DFT results

r²SCAN+U run on BaCo2GeO6 [I4/mmm, No. 139] finished: net spin moment = 0.00 μB/atom
r²SCAN run on Mn2Co3Ga [P6_3/mmc, No. 194] finished: volume = 12.8 Å³/atom